DFT results

[rSCAN] FeMn (space group P6mm) (remark: doubtful: it includes the strain energy of another functional's geometry): ΔE relative to the P-3m1 configuration = -387.8 meV atom⁻¹
[N12] Zn2LaSrSi2 (space group C2/m) (remark: doubtful: it includes the strain energy of another functional's geometry): ΔE relative to the P-3m1 configuration = 17.04 meV atom⁻¹
[vdW-DF3-opt1] ZrTaCSn (space group P3m1), P3m1-type order, 33% pairs of dissimilar atoms (remark: doubtful: it includes the strain energy of another functional's geometry): ΔE relative to the P-3m1 configuration = -0.210 meV atom⁻¹
[SCAN+rVV10] LiScTe2 (space group Pnnm) (remark: doubtful: it includes the strain energy of another functional's geometry): ΔE relative to the P-3m1 configuration = 36.93 meV atom⁻¹